compound & system & theory & remark & result \\
\hline
Co(acac)3 adsorbed on Co/Si-terminated CoSi(100) precovered with 3.8 I per nm² & 1.56 nm² cell, acac: acetylacetonate & rev-vdW-DF2 & the search may have missed a lower arrangement of the layer & shortest bond from adsorbate C to surface Co 2.04 Å; shortest bond from adsorbate O to surface Si 1.79 Å; shortest bond from adsorbate O to surface Co 2.05 Å; longest C-C bond length within the adsorbate 1.51 Å; longest Co-O bond length within the adsorbate 1.97 Å; longest C-O bond length within the adsorbate 1.45 Å \\
CHCHCCC adsorbed on Co/Si-terminated CoSi2(110) & - & rev-vdW-DF2 & - & shortest bond from adsorbate C to surface Co 1.88 Å; shortest bond from adsorbate C to surface Si 1.88 Å; longest C-C bond length within the adsorbate 1.43 Å; C-H bond length within the adsorbate 1.09 Å \\